{"compound": "Fr3As", "space_group": "P63/mmc", "system": "neutral H interstitial, 24-atom cell", "method": "optB86b-vdW", "remark": "doubtful", "DOS within ~0.4 eV of EF [states/eV per atom]": 0.948}